Calculated properties

Crystal	System	Theory	Remark	Quadrupole coupling C_Q of ¹⁷O [MHz]
InGaZnO4 in the amorphous phase	O atom (bonded to 1 In and 3 Ga; 2.99 Å from the defect) at an O vacancy (charge +2; the missing O was bonded to 1 In, 2 Ga and 1 Zn; nearest metals Ga at 2.2 Å, Ga at 2.2 Å, In at 2.3 Å, Zn at 2.7 Å and In at 3.3 Å)	HSE06 on r2SCAN geometries	such values missed their lab check; a learned potential made the glass	3.09